asymmetric 40° grain boundary (8 -5 2)/(1 -3 1) in L10 TiAl
functional: DFT (r2SCAN)
remark: not checked against measurements; sensitive to the k-points; its electronic or magnetic state is unsure
grain boundary energy: 1.1 J/m²

Σ37 (610)[001] symmetric tilt grain boundary in fcc Cu
functional: DFT (r2SCAN)
remark: this method missed its lab check
grain boundary energy: 0.888 J/m²
excess volume per area: 0.18 Å

Σ25 (710)[001] symmetric tilt grain boundary in rock-salt TiN
functional: RPBE
remark: not checked against measurements
grain boundary energy: 1.598 J/m²

Σ19 (532)[-111] symmetric tilt grain boundary in CsCl-type RhAl
functional: DFT (r2SCAN)
remark: not checked against measurements
grain boundary energy: 1.346 J/m²
excess volume per area: 0.33 Å

(41-52) twin boundary in ruthenium with the hexagonal close-packed structure
functional: RPBE
remark: the same calculation in r2SCAN missed its lab check
grain boundary energy: 1.943 J/m²

Σ19 (532)[-111] symmetric tilt grain boundary in rock-salt MgO
functional: DFT (r2SCAN)
remark: not checked against measurements
grain boundary energy: 2.684 J/m²
excess volume per area: 0.73 Å

Σ83 (992)[1-10] symmetric tilt grain boundary in bcc W
functional: DFT (PBEsol)
remark: the same calculation in r2SCAN missed its lab check
grain boundary energy: 2.356 J/m²

Σ3 [1-10] (11-1)/(-1-15) asymmetrical tilt grain boundary in bcc molybdenum
functional: RPBE
remark: the same calculation in r2SCAN missed its lab check
grain boundary energy: 0.951 J/m²

(103)[010] symmetric tilt GB in C11b-structure WSi₂
functional: DFT (r2SCAN)
remark: not checked against measurements
grain boundary energy: 0.89 J/m²
excess volume per area: 0.03 Å

Σ9 (110) twist grain boundary in fcc Ir
functional: DFT (PBEsol)
remark: the same calculation in r2SCAN missed its lab check
grain boundary energy: 2.203 J/m²

Σ83 (735)[11-2] symmetric tilt grain boundary in fcc Ag
functional: DFT (r2SCAN)
remark: this method missed its lab check
grain boundary energy: 0.548 J/m²
excess volume per area: 0.33 Å

Σ67 (337)[1-10] symmetric tilt grain boundary in fluorite CoSi2
functional: DFT (PBEsol)
remark: not checked against measurements; may include another fault beside the boundary; a lower structure may exist; may depend on the cell's size
grain boundary energy: 0.952 J/m²

symmetric [010] tilt grain boundary on the (301) plane in rutile TiO₂
functional: DFT (PBEsol)
remark: not checked against measurements; may depend on the cell's size
grain boundary energy: 0.143 J/m²

Σ3 (112)[1-10] symmetric tilt grain boundary in bcc Ta
functional: RPBE
remark: the same calculation in r2SCAN missed its lab check
grain boundary energy: 0.241 J/m²

the asymmetric 21.8° grain boundary (1 -5 3)/(1 -17 5) (Σ21) in fluorite NiSi2
functional: DFT (PBEsol)
remark: not checked against measurements
grain boundary energy: 1.02 J/m²

Rh (fcc) Σ=3 asymmetric tilt boundary, GB planes (771)/(113), rotation axis [1-10]
functional: DFT (PBEsol)
remark: the same calculation in r2SCAN missed its lab check
grain boundary energy: 0.884 J/m²